When the reaction SnH4(g) + H* → SnH3* + H2(g) (exchange with a surface group; the two bonds swap partners) at a surface Ge atom on Ge(110) surface with H termination (1.36 nm² surface cell) is calculated with rev-vdW-DF2//r²SCAN+rVV10 (remark: not checked against measurements; other bonds change too; the product isn't quite the equation's), the E_rxn (separated products vs. separated reactants) is 0.12 eV, the reaction energy to the adsorbed product state, referenced to the separated reactants, before desorption is 0.08 eV and the energy of desorption of the gaseous product is 0.04 eV.

When R-type 2L-WSe2 in a sliding-induced stacking transition from AbA BcB to AbA CaC (layers pressed together at 4 GPa, registry given from bottom to top, anions as capital letters) is calculated with optB86b-vdW (remark: not checked against measurements), the in-plane lattice constant held at the single-layer value is 3.297 angstrom, the shift in the vacuum electrostatic potential step, Δ(V_above − V_below) is 193.9 mV, the switchable 2D polarization (half the absolute change in out-of-plane dipole moment per unit area) is 0.858 pC/m, the C11 component of the monolayer's 2D stiffness tensor is 125.7 N/m and the C12 component of the monolayer's 2D stiffness tensor is 22.8 N/m.

We ran rev-vdW-DF2 on H2 adsorbate on the clean (111) surface of iridium (undissociated, 0.98 molecules/nm²) (remark: the same calculation in r2SCAN+rVV10 missed its lab check; at best metastable, as a reacted form is lower in r2SCAN+rVV10) and found that its adsorption energy, negative when adsorption is favourable is -0.05 eV.

We ran HSE06 ΔSCF on r²SCAN+rVV10 geometries on a C atom (bonded to 3 H and N; one of 6 alike) of intact adsorbed ZrCp(NMe2)3 on bare MgO(100) (coverage 0.71 per nm²) (remark: not checked against measurements; a bond of the surface opens) and found that its C 1s core-level shift relative to C bonded to 3 H and N in gas-phase ZrCp(NMe2)3 is -0.63 eV.